DFT results

tantalum (Ta) in Im-3m, P<sub>i</sub> diffusion, at the highest saddle for diffusion in three dimensions, P next to 8 Ta by DFT (r2SCAN) -> vibrational energy ħω of P in the fixed host (lower of two modes across the path) 58 meV, vibrational energy ħω of P in the fixed host (higher of two modes across the path) 58 meV
tungsten carbide (WC) in P-6m2, P bound to the C vacancy, P next to 6 W and 8 C by DFT (r2SCAN) -> vibrational energy ħω of P in the fixed host (lowest of three modes) 62 meV, vibrational energy ħω of P in the fixed host (middle of three modes) 62 meV, vibrational energy ħω of P in the fixed host (highest of three modes) 67 meV
trinickel silicide (Ni<sub>3</sub>Si) in Pm-3m, P<sub>i</sub> center, another low site, P next to 8 Ni and 2 Si, host Ni displaced off the lattice sites, 1.01 Å from the nearest ideal Ni site by DFT (r2SCAN) -> vibrational energy ħω of P in the fixed host (lowest of three modes) 38 meV, vibrational energy ħω of P in the fixed host (middle of three modes) 46 meV, vibrational energy ħω of P in the fixed host (highest of three modes) 60 meV